1. [TeO(HO2)2(OH)3]⁻(aq), octahedral, singlet, ligand bound by 2 O, protonated at O ×2; ligand, in any protonation state: peroxide: B3LYP-D4/C-PCM with 12 explicit outer waters mean tellurium–ligand oxygen bond length 2.072 Å, average Te–O(oxo) bond length 1.883 Å, ⟨r(Te–OOH)⟩ 1.974 Å, number of hydrogen bonds donated to outer-sphere water molecules 3, number of hydrogen bonds accepted from outer-sphere water molecules 7
2. planar-constrained hexagonal h-ZnO with 8.33% of the cations replaced by Ca, fully relaxed, single Zn44Ca4O48 SQS: r2SCAN+rVV10 (remark: not checked against measurements) total energy relative to the wurtzite structure 92.1 meV per formula unit
3. the transition state of the gas-phase protolysis MoO2F2 + N2H4 → MoO2(NH2NH)F + HF, singlet path: ωB97X-D3(BJ) imaginary frequency magnitude 582 1/cm, q_Hirshfeld (first reactant fragment) -0.25 e
4. the reaction SiH2I* → SiHI* + H* on Si-terminated tetragonal WSi2(112): harmonic transition-state theory on r2SCAN+rVV10//rev-vdW-DF2 (remark: the same calculation in rev-vdW-DF2 missed its lab check on barriers) log10(kf/s⁻¹) at 200 °C 6.9, log10(kf/s⁻¹) at 300 °C 7.8, log10(kf/s⁻¹) at 400 °C 8.4, log10 of the reverse rate coefficient in s⁻¹ per surface site at 300 °C, for unit coverages of the reacting species 3.1
5. neutral complex [WOF4(H2O)] in water, S = 0 state in a distorted octahedral environment: B3LYP-D4/C-PCM with no outer waters O–H bond length for the most positively charged H 0.973 Å, zero-point vibrational energy 95.4 kJ mol⁻¹, number of atoms coordinated to W 6
6. amorphous oxide with a metal composition of In:Ga:Zn = 1:3:2, Zn atom (bonded to 4 O; 2.54 Å from the defect) at interstitial H (charge -1; as a hydroxyl; nearest metals Zn at 2.5 Å, In at 2.7 Å, Ga at 2.8 Å, In at 2.8 Å and In at 3.0 Å): HSE06 on r2SCAN geometries (remark: such values missed their lab check; a learned potential made the glass; metals trap two of the electrons, and in HSE06 such forms are almost never as stable as charge +1; includes a lasting rearrangement of the glass) C_Q(⁶⁷Zn) -21.1 MHz
7. rhombohedral BaTiO3 [R3m], B on O's site: DD-RSH-CAM (remark: not converged with the cell's size; the carriers may be the host's own; a charge may not be stable) (2-/3-) charge transition level above the VBM 4.57 eV, (2-/3-) charge transition level below the CBM 0.74 eV
8. the aqueous cleavage of the Nb-O bond of NbO(OH)2-ONbO(OH)2 (a cluster model of Nb2O5) by F⁻, 3 further explicit waters, etchant at 1 mol/L, a path on which the metal first binds the new group: ωB97M-V/C-PCM//B3LYP-D4 (remark: this method missed its lab check; the metal has fewer neighbors than in many solids, so may react far more easily than its film; the metal may hold too few waters; ωB97M-V's barriers on metals are below measured ones; forms with a further bridge, which can be much lower, were left out) ΔG‡ at 25 °C (maximum rise in G from the reactants or any prior minimum) 66.2 kJ mol⁻¹, log10(k_Eyring/s⁻¹) per bond at 25 °C with 1 mol/L etchant 1.2
9. gas-phase association complex of Al(CH3)3 and Si(OH)2(OSiH3)2 preceding formation of Al(OSi(OH)(OSiH3)2)(CH3)2 with loss of CH4, singlet; second reactant: a molecular model of a geminal silanol; surface modeled: silica: ωB97X-D3(BJ) distance between the Al and C atoms whose bond is broken in the reaction 1.97 Å, Mayer bond order of the reaction's scissile Al–C bond 1.04, distance between the H and O atoms whose bond is broken in the reaction 0.96 Å, Mayer bond order of the reaction's scissile H–O bond 0.89, Al–O distance (bond formed in the reaction) 2.02 Å, Mayer bond index of the Al-O bond that the reaction creates 0.42
10. hexafluoroacetylacetone (enol) adsorbed on bare InP(110), 0.68 intact molecules per nm²: r2SCAN+rVV10 min. d(O–In), adsorbate O to surface In 2.15 Å, min. d(C–P), adsorbate C to surface P 1.97 Å, maximum adsorption-induced C–C bond length change 0.128 Å, largest Δr(C–O) upon adsorption 0.086 Å, largest Δr(C–F) upon adsorption 0.021 Å
11. clean Mo(110) single-crystal surface, ordered monolayer of the phosphonic acid C10H6F17O3P (R-PO(OH)2 → RPO3* + H2, R = 1H,1H,2H,2H-perfluorodecyl), packing density 2.86 molecules/nm², 1 per supercell: rev-vdW-DF2 (remark: this kind of calculation missed its lab check; such tilts were far too large) chain tilt angle from the surface normal 49 degrees
12. the aqueous cleavage of the Si-N bond of Si(OH)3-NHSiF3 (a cluster model of silicon nitride) by HF, 3 further explicit waters, etchant at 1 mol/L, associative path: LC-ωPBE-D3(BJ)/SMD//B3LYP-D4 (remark: this method missed its lab check; ωB97M-V's Si-N barriers are far below those from measured etch rates) ΔG‡ at 25 °C (maximum rise in G from the reactants or any prior minimum) 59.4 kJ mol⁻¹, log10(k_Eyring/s⁻¹) per bond at 25 °C with 1 mol/L etchant 2.4
13. gas-phase conversion of Ta(CH3)3Cl2 to Ta(SiH3)(CH3)3Cl via silylation by SiH4 with release of HCl: transition-state theory with Eckart tunneling on PBE0-D3(BJ)//ωB97X-D3(BJ) (remark: not checked against measurements) log₁₀[k∞(100 °C)/(cm³ molec⁻¹ s⁻¹)] -37.4, log₁₀[k∞(200 °C)/(cm³ molec⁻¹ s⁻¹)] -32.1, log₁₀[k∞(300 °C)/(cm³ molec⁻¹ s⁻¹)] -28.6, log₁₀[k∞(400 °C)/(cm³ molec⁻¹ s⁻¹)] -26.1
14. the aqueous cleavage of the Si-Si bond of Si(OH)3-SiH3 (a cluster model of silicon) by HF, 1 further explicit water, etchant at 1 mol/L, associative path: DLPNO-CCSD(T)/CBS//B3LYP-D4 plus ωB97M-V/SMD solvation (remark: this method missed its lab check; the change with temperature is unreliable) log10(k_Eyring/s⁻¹) per bond at 80 °C with 1 mol/L etchant -4.0
15. an adlayer of atomic Si on W(110), 1.14 nm² cell: rev-vdW-DF2 (remark: lies above a mixture of thinner and denser layers in rev-vdW-DF2) eΦ at an adsorbate coverage of 7.9 per nm² 5.11 eV, Bader net charge per adsorbed species (mean) at 7.9/nm² -0.16 e
16. borophosphosilicate glass with three B and two P to 14 Si (modelled as Si28B6P4O75), one CO2 molecule, at one cell's bottleneck, in a ring of 5 Si, 1 B, 1 P and 7 O atoms, centred 2.19 Å from the nearest atom of the undisturbed glass, closest contact O to B 2.41 Å: transition-state theory on r2SCAN+rVV10 (remark: not checked against measurements; the glass is a bond-switching model; may hold only below about 10^4 Pa; uncertain by an order of magnitude or more; a real film may be far more permeable) cell-specific log10 permeability (mol/(m s Pa), dilute gas, T = 25 °C) -24.0
17. the gas-phase dissociation SiCl(NH2)2 → Si(NH2)2 + Cl: PBE0-D3(BJ)//ωB97X-D3(BJ) (remark: not checked against measurements) bond dissociation energy (BDE) at 0 K 2.91 eV
18. amorphous SiO2 with 4.1 × 10¹⁴ F atoms/cm², etch step (*O)2SiF2 + CH3F(g) → (*O)SiF3 + *OCH3 (CH3F breaking the Si-O back bond), reacting Si: initial d(Si-F) = 1.56, 1.58 Å, d(Si-O) = 1.60, 1.61 Å, 1.61 Å bond broken, 1.45 nm² supercell: r2SCAN+rVV10 (remark: one patch of a glass that a learned potential made; one site of one small amorphous model; the surface is metastable, as it has a lower form) r(Si–F) (newly formed bond, product) 1.57 Å, r(O–C) (newly formed bond, product) 1.44 Å
19. wurtzite ZnO doped with 33.3% Mg on the cation sites, zero stress, one Zn32Mg16O48 SQS supercell, coherent switching path through the planar layered-hexagonal structure: r2SCAN meta-GGA (remark: the same calculation in r2SCAN+rVV10 missed its lab check; real films switch at far lower fields) intrinsic coercive field for forward switching, from the steepest slope of the energy path 13.2 MV/cm, Ec,int from the path's maximum slope, backward direction 13.2 MV/cm
20. Ti(OiPr)4 adsorbed on bare α-Al2O3(0001), 0.73 intact molecules per nm²: r2SCAN+rVV10 net QTAIM charge of the adsorbate -0.29 e, adsorption-induced vacuum level shift -0.88 eV
21. gaseous SiHFClBr, name: bromochlorofluorosilane: CCSD(T)//ωB97X-D3(BJ) (remark: not checked against measurements) adiabatic electron affinity 0.43 eV, E(neutral) − E(anion) at the anion's equilibrium geometry 2.59 eV
22. O out-diffusion at the Ir(111) surface, O coverage 5.2 atoms/nm² (3 per cell), most weakly bound atom moving from its most stable subsurface site (depth ≤ 2.15 Å) to its most stable surface site, the rest staying adsorbed: BEEF-vdW on rescaled rev-vdW-DF2 geometries (remark: not checked against measurements) overall energy barrier without zero-point correction 0.24 eV
23. p(2×2) asymmetric-dimer structure of clean Si(100), reaction PCl3 → PCl2* + Cl*, 1.18 nm² supercell: r2SCAN+rVV10 bond distance of the new P-Si bond in the final state 2.30 Å, bond distance of the new Cl-Si bond in the final state 2.08 Å
24. beta-silicon nitride, V(N)–Ge(Si), S = 1/2 center of charge 0 and roughly Cs symmetry, on the N site coordinated by 3 Si at 1.73 Å on average: r2SCAN on HSE06 geometries sum of Ge atomic spin populations 0.08 electrons, sum of N atomic spin populations 0.31 electrons, sum of Si atomic spin populations 0.60 electrons